Calculated properties

Compound, Symmetry, Case, Functional, VBM depth below vacuum [eV], observed
Mg5ZnO6, P-4m2, "(110) surface, 11.9 Å film", HSEsol, 6.08, -
Li2S, #194, "(11-20)-oriented surface, film thickness 3.9 Å", DFT-LDA, 4.89, -
Na3Sr3Sb2Bi, P-62m, "(10-10) surface, 21.3 Å film", r²SCAN, 2.89, -
Pb3Sn2S3Se2, I4mm, "(110) surface, 5.9 Å film", GAM, 4.18, -
SnO, #19, "(010)-oriented surface, film thickness 13.6 Å", sX-LDA, 5.20, "SnO (P4/nmm): ionisation energy 4.65 eV (film, p-type, measured in air, photoelectron spectroscopy in air)"
LiBaGaP2, #12, "(100)-oriented surface, film thickness 10.8 Å", GGA-PBEsol, 3.30, -
KAg3Te2, #12, "(110)-oriented surface, film thickness 13.0 Å", MS-B86bl, 4.03, -
A-type Y2O3, P-3m1, "(10-11) surface, 11.1 Å film", HISS, 2.84, -
ordered Cs0.5Li0.5Cl, #129, "(100)-oriented surface, film thickness 12.1 Å", mTASK, 6.57, -
ordered Mg0.5Zn0.5Te, #122, "(110)-oriented surface, film thickness 6.7 Å", HSE, 6.00, -
La3NOS2, C2/m, "(110) surface, 7.8 Å film", r2SCAN+D3(BJ), 3.94, -
Al4N3P, #156, "(11-20)-oriented surface, film thickness 6.5 Å", r²SCAN, 5.03, -
zinc-blende InP, -, "(110)-oriented surface, film thickness 10.4 Å", HSE12s, 5.63, "ionisation energy 5.77 eV (single crystal, (110) face, 1x1 surface)"
AuAlS2, P2/c, "(010) surface, 3.5 Å film", GGA-PBEsol, 5.30, -
SrCaSi, F-43m, "(110) surface, 7.8 Å film", HSE12s, 3.29, -
BeZnGe2As4, #82, "(100)-oriented surface, film thickness 11.0 Å", SOGGA, 4.99, -